1. MoOCl4 adsorbed on Mo(110) precovered with 7.1 CH3 per nm², 1.12 nm² cell: optB88-vdW//rev-vdW-DF2 (remark: the same calculation in rev-vdW-DF2 missed its lab check on clean surfaces; the layer rearranges into a higher form than its reference, and a lower one may exist; an adsorbed state may be short-lived; it may split as it lands) change in adsorbate binding energy from the clean surface (positive = weakened, negative = strengthened) 3.01 eV